We ran HSE06 on a vacancy of Sn in rutile SnO2 (P42/mnm) (charge -1, spin 1/2, about C1 symmetry, nucleus: Sn with 6 O at 1.92 to 2.25 Å, 3.0 Å from the atom with the most spin) (remark: the state is in doubt; the isotropic part lacks core polarization) and found that its principal ¹¹⁹Sn hyperfine value (smallest in size) is 55.8 MHz, its principal ¹¹⁹Sn hyperfine value (middle in size) is 56.7 MHz and its principal ¹¹⁹Sn hyperfine value (largest in size) is 62.8 MHz.